Within PBEsol, Pb2SSe (P4/mmm) (-2.4% biaxial strain in the (001) plane) is found to have a ΔE vs. the undeformed cell of 16.80 meV per atom and an average in-plane stress (σ$_{xx}$ + σ$_{yy}$)/2 (tensile > 0) of -4.314 GPa.